Calculated properties

DFT-r2SCAN run on trigonal YAl2Ge2 (yttrium aluminum germanide) (P-3m1) finished: interband contribution to ε2 at 3 eV = 18, interband contribution to ε2 at 5 eV = 12
DFT-r2SCAN run on cubic intermetallic LaAuZn2 (F-43m) finished: interband contribution to ε2 at 0.5 eV = 64, interband contribution to ε2 at 0.75 eV = 69, interband contribution to ε2 at 1 eV = 62, interband contribution to ε2 at 1.25 eV = 47, interband contribution to ε2 at 1.5 eV = 34, interband contribution to ε2 at 2 eV = 11
DFT-r2SCAN run on tetragonal intermetallic TiVNi (P4/nmm) finished: interband contribution to ε2 at 3 eV = 23, interband contribution to ε2 at 5 eV = 8.8
DFT-r2SCAN run on MgCuIn4 (I4/mcm) finished: interband contribution to ε2 at 0.5 eV = 109, interband contribution to ε2 at 0.75 eV = 67, interband contribution to ε2 at 1 eV = 83, interband contribution to ε2 at 1.25 eV = 69, interband contribution to ε2 at 1.5 eV = 59, interband contribution to ε2 at 2 eV = 28
DFT-r2SCAN run on tetragonal intermetallic Mg5Pt4Ga (P4/mmm) finished: interband contribution to ε2 at 3 eV = 7.0, interband contribution to ε2 at 5 eV = 4.8
r²SCAN+rVV10 run on tetragonal intermetallic CdBi2 (I4122) finished: interband contribution to ε2 at 3 eV = 13, interband contribution to ε2 at 5 eV = 5.5
DFT-r2SCAN run on hexagonal La5Sn3N (lanthanum tin nitride) (P63/mcm) finished: interband contribution to ε2 at 0.5 eV = 31, interband contribution to ε2 at 0.75 eV = 25, interband contribution to ε2 at 1 eV = 22, interband contribution to ε2 at 1.25 eV = 18, interband contribution to ε2 at 1.5 eV = 13, interband contribution to ε2 at 2 eV = 15
DFT-r2SCAN run on shandite Co3InS2Sn finished: interband contribution to ε2 at 0.5 eV = 14, interband contribution to ε2 at 0.75 eV = 38, interband contribution to ε2 at 1 eV = 34, interband contribution to ε2 at 1.25 eV = 20, interband contribution to ε2 at 1.5 eV = 17, interband contribution to ε2 at 2 eV = 13
DFT-r2SCAN run on monoclinic intermetallic Mg2NiGa6 (C2/m) finished: interband contribution to ε2 at 0.5 eV = 92, interband contribution to ε2 at 0.75 eV = 73, interband contribution to ε2 at 1 eV = 55, interband contribution to ε2 at 1.25 eV = 48, interband contribution to ε2 at 1.5 eV = 40, interband contribution to ε2 at 2 eV = 30
DFT-r2SCAN run on monoclinic intermetallic La2Cu2In3 (C2/m) finished: interband contribution to ε2 at 3 eV = 11, interband contribution to ε2 at 5 eV = 6.8
r²SCAN+rVV10 run on Ba2MgZnSb4 (I-4m2) finished: interband contribution to ε2 at 3 eV = 14, interband contribution to ε2 at 5 eV = 8.3
DFT-r2SCAN run on tetragonal Fe4GeMn2Si (P-4m2) finished: interband contribution to ε2 at 0.5 eV = 52, interband contribution to ε2 at 0.75 eV = 29, interband contribution to ε2 at 1 eV = 26, interband contribution to ε2 at 1.25 eV = 23, interband contribution to ε2 at 1.5 eV = 22, interband contribution to ε2 at 2 eV = 18
DFT-r2SCAN run on Mg3Pd4 (R-3) finished: interband contribution to ε2 at 0.5 eV = 96, interband contribution to ε2 at 0.75 eV = 50, interband contribution to ε2 at 1 eV = 30, interband contribution to ε2 at 1.25 eV = 21, interband contribution to ε2 at 1.5 eV = 17, interband contribution to ε2 at 2 eV = 13
DFT-r2SCAN run on Ni2PdPt3 (P4/mmm) finished: interband contribution to ε2 at 3 eV = 12, interband contribution to ε2 at 5 eV = 4.9
DFT-r2SCAN run on hexagonal Mg4Ir2AlSi (magnesium iridium aluminum silicide) (P-6m2) finished: interband contribution to ε2 at 0.5 eV = 6.4, interband contribution to ε2 at 0.75 eV = 15, interband contribution to ε2 at 1 eV = 8.8, interband contribution to ε2 at 1.25 eV = 11, interband contribution to ε2 at 1.5 eV = 13, interband contribution to ε2 at 2 eV = 11
DFT-r2SCAN run on tetragonal LaCdSnH (lanthanum cadmium tin hydride) (P4/nmm) finished: interband contribution to ε2 at 3 eV = 19, interband contribution to ε2 at 5 eV = 6.1
DFT-r2SCAN run on orthorhombic intermetallic Ho3Ag3Ga8 (Immm) finished: interband contribution to ε2 at 0.5 eV = 51, interband contribution to ε2 at 0.75 eV = 39, interband contribution to ε2 at 1 eV = 37, interband contribution to ε2 at 1.25 eV = 36, interband contribution to ε2 at 1.5 eV = 34, interband contribution to ε2 at 2 eV = 33
r²SCAN+rVV10 run on rhombohedral BiGe3Te4Y8 (R-3m) finished: interband contribution to ε2 at 0.5 eV = 0.56, interband contribution to ε2 at 0.75 eV = 0.19, interband contribution to ε2 at 1 eV = 1.7, interband contribution to ε2 at 1.25 eV = 8.1, interband contribution to ε2 at 1.5 eV = 12, interband contribution to ε2 at 2 eV = 12
DFT-r2SCAN run on cubic intermetallic ZrCu4Ag (F-43m) finished: interband contribution to ε2 at 3 eV = 12, interband contribution to ε2 at 5 eV = 8.7
DFT-r2SCAN run on tetragonal LaCoRuGe2 (lanthanum cobalt ruthenium germanide) (I-4m2) finished: interband contribution to ε2 at 0.5 eV = 23, interband contribution to ε2 at 0.75 eV = 28, interband contribution to ε2 at 1 eV = 22, interband contribution to ε2 at 1.25 eV = 18, interband contribution to ε2 at 1.5 eV = 17, interband contribution to ε2 at 2 eV = 15
DFT-r2SCAN run on LaRuAl (Pnma) finished: interband contribution to ε2 at 0.5 eV = 52, interband contribution to ε2 at 0.75 eV = 43, interband contribution to ε2 at 1 eV = 46, interband contribution to ε2 at 1.25 eV = 43, interband contribution to ε2 at 1.5 eV = 34, interband contribution to ε2 at 2 eV = 25
DFT-r2SCAN run on Ca2ScGaO (P4/mmm) finished: interband contribution to ε2 at 3 eV = 9.1, interband contribution to ε2 at 5 eV = 5.1
DFT-r2SCAN run on Ta5Al3B (P63/mcm) finished: interband contribution to ε2 at 0.5 eV = 69, interband contribution to ε2 at 0.75 eV = 41, interband contribution to ε2 at 1 eV = 30, interband contribution to ε2 at 1.25 eV = 27, interband contribution to ε2 at 1.5 eV = 26, interband contribution to ε2 at 2 eV = 26
DFT-r2SCAN run on tetragonal intermetallic TiTa3Mo2 (P4/mmm) finished: interband contribution to ε2 at 0.5 eV = 83, interband contribution to ε2 at 0.75 eV = 66, interband contribution to ε2 at 1 eV = 39, interband contribution to ε2 at 1.25 eV = 34, interband contribution to ε2 at 1.5 eV = 24, interband contribution to ε2 at 2 eV = 21